Relaxed structures from a DFT study of the step MoCl3* → MoCl2* + Cl* (earlier: MoCl5 dissociates at its bond to Cl, then the fragment gives Cl to the face) on bare Ru(0001)

They can include metastable forms, forms that only their symmetry keeps from distorting, and reference structures, such as a clean host or a free molecule. Many lattices were held, and may come from another functional. Learned potentials proposed many of the starting structures, and made any amorphous part.

A slab (5 Cl, 1 Mo and 64 Ru atoms), relaxed in r2SCAN+rVV10 with the first 32 atoms held:
70
Lattice="10.788 0 0 -5.394 9.3427 0 0 0 19" pbc="T T F"
Ru 0 1.557 4.75
Ru 2.697 1.557 4.75
Ru 5.394 1.557 4.75
Ru 8.091 1.557 4.75
Ru -1.348 3.893 4.75
Ru 1.349 3.893 4.75
Ru 4.046 3.893 4.75
Ru 6.743 3.893 4.75
Ru -2.697 6.229 4.75
Ru 0 6.229 4.75
Ru 2.697 6.229 4.75
Ru 5.394 6.229 4.75
Ru -4.045 8.564 4.75
Ru -1.348 8.564 4.75
Ru 1.349 8.564 4.75
Ru 4.046 8.564 4.75
Ru 1.349 0.779 6.876
Ru 4.045 0.779 6.876
Ru 6.743 0.779 6.876
Ru 9.44 0.779 6.876
Ru 0 3.114 6.876
Ru 2.697 3.114 6.876
Ru 5.394 3.114 6.876
Ru 8.091 3.114 6.876
Ru -1.348 5.45 6.876
Ru 1.349 5.45 6.876
Ru 4.046 5.45 6.876
Ru 6.743 5.45 6.876
Ru -2.697 7.786 6.876
Ru 0 7.786 6.876
Ru 2.697 7.786 6.876
Ru 5.394 7.786 6.876
Ru 1.347 8.542 8.945
Ru 2.702 1.534 9.018
Ru -0.002 1.552 9.024
Ru 5.381 1.552 8.98
Ru 8.094 1.552 9.013
Ru -1.328 3.895 8.954
Ru 1.353 3.883 9.013
Ru 4.036 3.889 8.977
Ru 6.754 3.901 8.974
Ru -2.689 6.225 9.017
Ru -0.007 6.229 9.009
Ru 2.709 6.226 9
Ru 5.406 6.234 9.024
Ru -4.043 8.558 9.012
Ru -1.351 8.569 9.017
Ru 4.052 8.567 9.03
Ru 1.341 0.756 11.046
Ru 6.689 0.755 11.048
Ru -0.021 3.114 11.033
Ru 2.68 3.11 11.037
Ru 5.419 3.155 11.043
Ru -1.366 5.417 11.037
Ru 4.023 5.442 11.034
Ru 0.018 7.788 11.047
Ru 4.054 0.773 11.12
Ru 8.132 3.208 11.102
Ru 1.331 5.423 11.05
Ru 6.765 5.446 11.107
Ru -2.714 7.786 11.053
Ru 2.662 7.782 11.052
Ru 5.417 7.801 11.054
Ru 9.498 0.747 11.151
Mo 7.322 1.988 12.934
Cl 2.75 4.502 13.011
Cl 1.311 7.486 13.084
Cl 6.147 4.196 13.282
Cl 4.883 1.165 13.442
Cl 9.222 0.83 13.67

A slab (5 Cl, 1 Mo and 64 Ru atoms), relaxed in rev-vdW-DF2 with the first 32 atoms held:
70
Lattice="10.788 0 0 -5.394 9.3427 0 0 0 19" pbc="T T F"
Ru 0 1.557 4.75
Ru 2.697 1.557 4.75
Ru 5.394 1.557 4.75
Ru 8.091 1.557 4.75
Ru -1.348 3.893 4.75
Ru 1.349 3.893 4.75
Ru 4.046 3.893 4.75
Ru 6.743 3.893 4.75
Ru -2.697 6.229 4.75
Ru 0 6.229 4.75
Ru 2.697 6.229 4.75
Ru 5.394 6.229 4.75
Ru -4.045 8.564 4.75
Ru -1.348 8.564 4.75
Ru 1.349 8.564 4.75
Ru 4.046 8.564 4.75
Ru 1.349 0.779 6.876
Ru 4.045 0.779 6.876
Ru 6.743 0.779 6.876
Ru 9.44 0.779 6.876
Ru 0 3.114 6.876
Ru 2.697 3.114 6.876
Ru 5.394 3.114 6.876
Ru 8.091 3.114 6.876
Ru -1.348 5.45 6.876
Ru 1.349 5.45 6.876
Ru 4.046 5.45 6.876
Ru 6.743 5.45 6.876
Ru -2.697 7.786 6.876
Ru 0 7.786 6.876
Ru 2.697 7.786 6.876
Ru 5.394 7.786 6.876
Ru 2.7 1.536 9.024
Ru 0 1.553 9.03
Ru 5.382 1.554 8.986
Ru 8.093 1.552 9.013
Ru -1.328 3.895 8.959
Ru 1.351 3.884 9.02
Ru 4.037 3.89 8.983
Ru 6.751 3.899 8.983
Ru -2.689 6.225 9.022
Ru -0.008 6.23 9.014
Ru 2.709 6.226 9.007
Ru 5.404 6.234 9.028
Ru 1.348 8.543 8.952
Ru -4.043 8.558 9.016
Ru -1.353 8.569 9.022
Ru 4.052 8.568 9.034
Ru 1.341 0.758 11.063
Ru 4.053 0.776 11.135
Ru 6.695 0.758 11.058
Ru -0.023 3.112 11.051
Ru 2.678 3.107 11.054
Ru 5.42 3.147 11.064
Ru 8.131 3.203 11.117
Ru -1.367 5.418 11.052
Ru 1.327 5.424 11.067
Ru 4.025 5.446 11.05
Ru 6.764 5.448 11.122
Ru -2.714 7.785 11.07
Ru 0.015 7.79 11.062
Ru 2.666 7.786 11.068
Ru 5.413 7.799 11.069
Ru 9.492 0.751 11.164
Mo 7.292 1.998 12.97
Cl 2.743 4.518 13.018
Cl 1.308 7.495 13.096
Cl 6.131 4.22 13.284
Cl 4.857 1.191 13.453
Cl 9.202 0.829 13.675

A slab (5 Cl, 1 Mo and 64 Ru atoms), relaxed in PBEsol with the first 32 atoms held:
70
Lattice="10.788 0 0 -5.394 9.3427 0 0 0 19" pbc="T T F"
Ru 0 1.557 4.75
Ru 2.697 1.557 4.75
Ru 5.394 1.557 4.75
Ru 8.091 1.557 4.75
Ru -1.348 3.893 4.75
Ru 1.349 3.893 4.75
Ru 4.046 3.893 4.75
Ru 6.743 3.893 4.75
Ru -2.697 6.229 4.75
Ru 0 6.229 4.75
Ru 2.697 6.229 4.75
Ru 5.394 6.229 4.75
Ru -4.045 8.564 4.75
Ru -1.348 8.564 4.75
Ru 1.349 8.564 4.75
Ru 4.046 8.564 4.75
Ru 1.349 0.779 6.876
Ru 4.045 0.779 6.876
Ru 6.743 0.779 6.876
Ru 9.44 0.779 6.876
Ru 0 3.114 6.876
Ru 2.697 3.114 6.876
Ru 5.394 3.114 6.876
Ru 8.091 3.114 6.876
Ru -1.348 5.45 6.876
Ru 1.349 5.45 6.876
Ru 4.046 5.45 6.876
Ru 6.743 5.45 6.876
Ru -2.697 7.786 6.876
Ru 0 7.786 6.876
Ru 2.697 7.786 6.876
Ru 5.394 7.786 6.876
Ru -1.325 3.896 8.936
Ru 1.348 8.541 8.928
Ru 2.7 1.535 8.998
Ru -0.001 1.552 9.004
Ru 5.379 1.552 8.961
Ru 8.093 1.551 8.992
Ru 1.353 3.885 8.992
Ru 4.038 3.888 8.958
Ru 6.752 3.901 8.956
Ru -2.688 6.224 8.994
Ru -0.007 6.229 8.987
Ru 2.71 6.225 8.979
Ru 5.406 6.234 9.002
Ru -4.043 8.558 8.99
Ru -1.352 8.569 8.995
Ru 4.053 8.568 9.008
Ru 1.338 0.754 11.012
Ru 6.682 0.75 11.008
Ru -0.022 3.115 11
Ru 2.677 3.111 11.006
Ru 5.423 3.152 11.017
Ru -1.368 5.416 11.001
Ru 1.332 5.426 11.02
Ru 4.021 5.44 11.002
Ru -2.718 7.785 11.017
Ru 0.018 7.786 11.011
Ru 2.661 7.783 11.016
Ru 5.418 7.803 11.018
Ru 9.495 0.749 11.118
Ru 4.053 0.772 11.085
Ru 8.134 3.215 11.059
Ru 6.765 5.442 11.072
Mo 7.309 1.998 12.886
Cl 2.751 4.533 12.925
Cl 1.315 7.467 13.001
Cl 6.121 4.186 13.173
Cl 4.906 1.159 13.353
Cl 9.204 0.837 13.578

A slab (5 Cl, 1 Mo and 64 Ru atoms), relaxed in r2SCAN+rVV10 with the first 32 atoms held:
70
Lattice="10.788 0 0 -5.394 9.3427 0 0 0 19" pbc="T T F"
Ru 0 1.557 4.75
Ru 2.697 1.557 4.75
Ru 5.394 1.557 4.75
Ru 8.091 1.557 4.75
Ru -1.348 3.893 4.75
Ru 1.348 3.893 4.75
Ru 4.045 3.893 4.75
Ru 6.743 3.893 4.75
Ru -2.697 6.228 4.75
Ru 0 6.228 4.75
Ru 2.697 6.228 4.75
Ru 5.394 6.228 4.75
Ru -4.045 8.564 4.75
Ru -1.348 8.564 4.75
Ru 1.348 8.564 4.75
Ru 4.045 8.564 4.75
Ru 1.348 0.779 6.876
Ru 4.045 0.779 6.876
Ru 6.743 0.779 6.876
Ru 9.44 0.779 6.876
Ru 0 3.114 6.876
Ru 2.697 3.114 6.876
Ru 5.394 3.114 6.876
Ru 8.091 3.114 6.876
Ru -1.348 5.45 6.876
Ru 1.348 5.45 6.876
Ru 4.045 5.45 6.876
Ru 6.743 5.45 6.876
Ru -2.697 7.786 6.876
Ru 0 7.786 6.876
Ru 2.697 7.786 6.876
Ru 5.394 7.786 6.876
Ru 0.007 1.566 9.008
Ru 2.705 1.552 9.01
Ru 5.401 1.558 8.997
Ru 8.087 1.569 9.019
Ru -1.332 3.894 8.976
Ru 1.349 3.882 8.998
Ru 4.046 3.89 8.958
Ru 6.75 3.887 8.992
Ru -2.697 6.209 9.013
Ru 0.002 6.231 9.001
Ru 2.692 6.237 8.998
Ru 5.416 6.219 9.028
Ru -4.042 8.56 9.006
Ru -1.34 8.566 9.002
Ru 1.356 8.551 9.016
Ru 4.056 8.555 8.981
Ru 1.369 0.793 11.029
Ru 4.016 0.794 11.046
Ru -0.034 3.091 11.048
Ru 1.364 5.42 11.036
Ru 4.018 5.428 11.016
Ru -2.675 7.793 11.05
Ru -0.017 7.779 11.039
Ru 2.728 7.807 11.039
Ru 5.388 7.794 11.045
Ru 6.721 0.75 11.108
Ru 9.46 0.772 11.068
Ru 2.704 3.109 11.071
Ru 5.299 3.061 11.115
Ru 8.204 3.076 11.142
Ru -1.332 5.454 11.055
Ru 6.743 5.492 11.131
Mo 6.696 3.167 12.91
Cl 2.643 4.708 13.003
Cl -1.288 7.035 12.991
Cl 4.095 8.505 13.003
Cl 6.57 5.397 13.629
Cl 6.622 0.935 13.66

A slab (5 Cl, 1 Mo and 64 Ru atoms), relaxed in rev-vdW-DF2 with the first 32 atoms held:
70
Lattice="10.788 0 0 -5.394 9.3427 0 0 0 19" pbc="T T F"
Ru 0 1.557 4.75
Ru 2.697 1.557 4.75
Ru 5.394 1.557 4.75
Ru 8.091 1.557 4.75
Ru -1.348 3.893 4.75
Ru 1.348 3.893 4.75
Ru 4.045 3.893 4.75
Ru 6.743 3.893 4.75
Ru -2.697 6.228 4.75
Ru 0 6.228 4.75
Ru 2.697 6.228 4.75
Ru 5.394 6.228 4.75
Ru -4.045 8.564 4.75
Ru -1.348 8.564 4.75
Ru 1.348 8.564 4.75
Ru 4.045 8.564 4.75
Ru 1.348 0.779 6.876
Ru 4.045 0.779 6.876
Ru 6.743 0.779 6.876
Ru 9.44 0.779 6.876
Ru 0 3.114 6.876
Ru 2.697 3.114 6.876
Ru 5.394 3.114 6.876
Ru 8.091 3.114 6.876
Ru -1.348 5.45 6.876
Ru 1.348 5.45 6.876
Ru 4.045 5.45 6.876
Ru 6.743 5.45 6.876
Ru -2.697 7.786 6.876
Ru 0 7.786 6.876
Ru 2.697 7.786 6.876
Ru 5.394 7.786 6.876
Ru 0.006 1.566 9.013
Ru 2.705 1.551 9.015
Ru 5.4 1.558 9.005
Ru 8.086 1.568 9.025
Ru -1.333 3.895 8.981
Ru 1.348 3.883 9.003
Ru 4.045 3.892 8.964
Ru 6.749 3.887 9
Ru -2.699 6.209 9.02
Ru 0.001 6.231 9.007
Ru 2.692 6.237 9.004
Ru 5.415 6.219 9.033
Ru -4.043 8.561 9.012
Ru -1.341 8.567 9.009
Ru 1.355 8.553 9.022
Ru 4.056 8.556 8.988
Ru 1.369 0.792 11.045
Ru 4.021 5.429 11.032
Ru 4.015 0.794 11.062
Ru 6.72 0.753 11.124
Ru 9.461 0.775 11.085
Ru -0.033 3.092 11.062
Ru 2.702 3.105 11.083
Ru 5.299 3.065 11.129
Ru -1.333 5.449 11.07
Ru 1.361 5.423 11.052
Ru 6.74 5.49 11.148
Ru -2.68 7.796 11.066
Ru -0.013 7.781 11.056
Ru 2.722 7.805 11.055
Ru 5.392 7.793 11.061
Ru 8.203 3.078 11.153
Mo 6.7 3.167 12.94
Cl 2.65 4.707 13.01
Cl -1.291 7.029 13.001
Cl 4.089 8.508 13.012
Cl 6.571 5.408 13.638
Cl 6.622 0.924 13.664

A slab (5 Cl, 1 Mo and 64 Ru atoms), relaxed in PBEsol with the first 32 atoms held:
70
Lattice="10.788 0 0 -5.394 9.3427 0 0 0 19" pbc="T T F"
Ru 0 1.557 4.75
Ru 2.697 1.557 4.75
Ru 5.394 1.557 4.75
Ru 8.091 1.557 4.75
Ru -1.348 3.893 4.75
Ru 1.348 3.893 4.75
Ru 4.045 3.893 4.75
Ru 6.743 3.893 4.75
Ru -2.697 6.228 4.75
Ru 0 6.228 4.75
Ru 2.697 6.228 4.75
Ru 5.394 6.228 4.75
Ru -4.045 8.564 4.75
Ru -1.348 8.564 4.75
Ru 1.348 8.564 4.75
Ru 4.045 8.564 4.75
Ru 1.348 0.779 6.876
Ru 4.045 0.779 6.876
Ru 6.743 0.779 6.876
Ru 9.44 0.779 6.876
Ru 0 3.114 6.876
Ru 2.697 3.114 6.876
Ru 5.394 3.114 6.876
Ru 8.091 3.114 6.876
Ru -1.348 5.45 6.876
Ru 1.348 5.45 6.876
Ru 4.045 5.45 6.876
Ru 6.743 5.45 6.876
Ru -2.697 7.786 6.876
Ru 0 7.786 6.876
Ru 2.697 7.786 6.876
Ru 5.394 7.786 6.876
Ru 4.045 3.892 8.939
Ru 0.008 1.566 8.986
Ru 2.704 1.55 8.985
Ru 5.399 1.557 8.981
Ru 8.085 1.567 8.996
Ru -1.33 3.895 8.954
Ru 1.347 3.883 8.976
Ru 6.749 3.886 8.976
Ru -2.699 6.209 8.993
Ru 0.002 6.231 8.981
Ru 2.692 6.238 8.978
Ru 5.416 6.219 9.009
Ru -4.044 8.561 8.985
Ru -1.341 8.567 8.983
Ru 1.355 8.553 8.997
Ru 4.056 8.554 8.961
Ru 1.37 0.793 10.995
Ru 4.01 0.796 11.012
Ru 9.461 0.775 11.033
Ru -0.034 3.091 11.012
Ru 2.701 3.11 11.032
Ru 1.363 5.419 11.004
Ru 4.014 5.427 10.987
Ru -1.331 5.456 11.021
Ru -2.675 7.792 11.017
Ru -0.019 7.779 11.008
Ru 2.726 7.809 11.009
Ru 5.389 7.795 11.015
Ru 6.719 0.755 11.082
Ru 5.289 3.059 11.072
Ru 8.212 3.076 11.091
Ru 6.741 5.489 11.1
Mo 6.706 3.169 12.856
Cl 2.65 4.691 12.911
Cl -1.309 7.022 12.904
Cl 4.082 8.531 12.911
Cl 6.596 5.393 13.547
Cl 6.645 0.94 13.57
